Relaxed structures from a DFT study of the recoil ejection of HF from the surface of β-Si3N4(0001) with 6.0 NH2 and 6.0 NH per nm², then modified (added HF: 1.3 per nm²)

They can include metastable forms, forms that only their symmetry keeps from distorting, and reference structures, such as a clean host or a free molecule. Many lattices were held, and may come from another functional. Learned potentials proposed many of the starting structures, and made any amorphous part.

A slab (2 F, 47 H, 69 N and 45 Si atoms), relaxed in r2SCAN with the first 60 atoms held:
163
Lattice="13.1581 0 0 -6.5791 11.3953 0 0 0 24.9" pbc="T T F"
H 10.907 0.976 2
H 6.859 1.361 2
H 1.971 1.461 2
H 4.328 4.775 2
H 0.28 5.159 2
H 8.55 5.26 2
H -2.251 8.573 2
H 6.859 8.958 2
H 1.971 9.058 2
H 4.546 1.866 2.36
H -0.657 2.727 2.36
H 9.269 3.005 2.359
H -2.033 5.664 2.36
H 5.922 6.525 2.36
H 2.689 6.803 2.359
H 4.546 9.463 2.36
H -0.657 10.323 2.36
H -3.89 10.602 2.359
N 8.772 0 3.197
Si 10.487 0.212 3.197
Si 7.731 1.379 3.197
Si 1.52 2.207 3.197
N -0.203 2.392 3.197
N 4.609 2.426 3.197
N 8.752 2.779 3.197
N 2.193 3.798 3.197
Si 3.908 4.011 3.197
Si 1.152 5.177 3.197
Si 8.099 6.006 3.197
N -1.97 6.225 3.197
N 6.376 6.191 3.197
N 2.173 6.577 3.197
N -4.386 7.597 3.197
Si -2.672 7.809 3.197
Si 7.731 8.975 3.197
Si 1.52 9.804 3.197
N -0.203 9.989 3.197
N 4.609 10.023 3.197
N -4.406 10.375 3.197
N 4.386 0 4.649
N 10.985 1.02 4.649
N 1.97 1.372 4.649
N 6.783 1.406 4.649
Si 5.059 1.591 4.649
Si -1.152 2.42 4.649
Si 9.251 3.586 4.649
N -2.193 3.799 4.649
N 4.406 4.818 4.649
N 0.203 5.205 4.649
N 8.549 5.171 4.649
Si -1.52 5.389 4.649
Si 5.427 6.218 4.649
Si 2.672 7.384 4.649
N 4.386 7.597 4.649
N -2.173 8.617 4.649
N 1.97 8.969 4.649
N 6.782 9.003 4.649
Si 5.059 9.188 4.649
Si -1.152 10.017 4.649
Si -3.908 11.183 4.649
Si 10.493 0.199 6.105
Si 7.738 1.388 6.103
Si 1.505 2.211 6.104
N -0.221 2.388 6.097
N 4.623 2.414 6.095
N 8.756 2.795 6.096
N 2.193 3.801 6.121
Si 3.913 3.997 6.102
Si 1.159 5.19 6.103
Si 8.09 6.015 6.088
N -1.96 6.212 6.097
N 6.361 6.187 6.101
N 2.18 6.594 6.097
N -4.386 7.604 6.119
Si -2.661 7.799 6.108
Si 7.739 8.991 6.099
Si 1.503 9.804 6.103
N -0.223 9.98 6.098
N 4.62 10.007 6.097
N -4.404 10.396 6.097
N 2.193 11.393 6.123
N 8.557 5.191 7.534
N 10.989 0.997 7.56
N 1.959 1.389 7.559
N 6.799 1.41 7.556
Si 5.082 1.586 7.557
Si -1.164 2.402 7.562
Si 9.247 3.6 7.558
N 4.404 4.799 7.56
N 0.217 5.214 7.558
Si -1.503 5.382 7.558
Si 5.414 6.196 7.562
Si 2.665 7.401 7.56
N -2.175 8.595 7.567
N 1.957 8.977 7.558
N 6.793 9.008 7.556
Si 5.071 9.182 7.561
Si -1.168 9.998 7.565
Si -3.909 11.213 7.552
N 4.388 0.001 7.651
N -2.192 3.795 7.655
N 4.39 7.59 7.666
N -0.157 2.398 8.942
N 4.575 2.455 8.938
N 8.716 2.75 8.933
N 6.439 6.17 8.946
N -2.016 6.259 8.93
N 2.164 6.528 8.94
N -0.159 10.011 8.944
N 4.561 10.044 8.95
N -4.427 10.348 8.926
Si 10.476 0.234 9.032
Si 7.722 1.371 9.026
Si 1.537 2.2 9.038
Si 3.892 4.017 9.021
Si 1.141 5.161 9.025
Si 8.131 6.034 8.963
Si 7.741 8.972 9.002
Si 1.535 9.811 9.021
Si -2.673 7.831 9.058
N 8.772 0.005 9.18
N 2.188 3.798 9.181
N -4.391 7.604 9.167
H 4.169 1.819 9.628
H 2.91 6.504 9.638
H 4.083 9.418 9.606
H -0.489 10.703 9.622
H 9.357 2.855 9.718
H -0.526 3.029 9.654
H -2.202 5.648 9.721
H 6.012 6.639 9.741
H -3.771 10.435 9.701
F 8.607 5.203 10.268
N 10.926 1.105 10.449
N 6.727 1.278 10.434
N 4.333 4.903 10.443
N 0.159 5.115 10.446
N 2.105 8.982 10.429
H 6.033 9.695 10.42
N 2.108 1.416 10.458
N -2.225 8.586 10.513
N 6.858 9.101 10.513
H 11.91 1.266 10.621
H 6.075 2.038 10.593
H 1.769 8.038 10.579
H -1.313 9.005 10.622
H 5.317 4.984 10.669
H -0.399 5.929 10.676
H 1.838 0.489 10.764
H 6.615 8.225 10.992
H -2.915 8.941 11.168
H 10.448 0.814 11.294
H 7.226 1.044 11.285
H 2.241 2.022 11.258
H 3.798 4.647 11.266
H 0.628 4.759 11.271
H 2.05 9.528 11.282
H -5.367 9.663 11.385
H 7.584 6.007 11.933
F -4.584 10.057 11.993
N 6.883 6.656 12.288
H 6.227 6.117 12.849
H 7.369 7.282 12.929
